Simulation summary

Formula	System	Method	Remark	Higher principal in-plane strain from the bulk's lattice (positive if tensile) [%]
free-standing (001) slab of tetragonal (P42/nmc) Hf0.5Zr0.5O2 with 4 cation layers	Miller indices for a 3.6 × 3.6 × 5.2 Å cell, alternating Hf and Zr planes, relaxed in-plane lattice, areas of the as-cut cell, unpassivated	r2SCAN+rVV10	not checked against measurements; the film left that phase as it relaxed, and what it became depends on the search	8.49